Computed values

Bi4CdO12Sr3 (P1) was studied in HSE06, where its calculated E_g equals 1.56 eV.
Within HSE06+D3, Al2S2Se (R3m) is found to have a calculated E_g of 1.85 eV.